Computed values

1. ZrW$_2$MoSi$_8$ in Pmmm: rMS-RPBEl average DOS within approximately ±0.4 eV of the Fermi level 0.223 states/eV per atom
2. Ba$_6$SnS$_8$ in Fm$\bar{3}$m: DFT-PBEsol (remark: doubtful) static ε$_r$ 13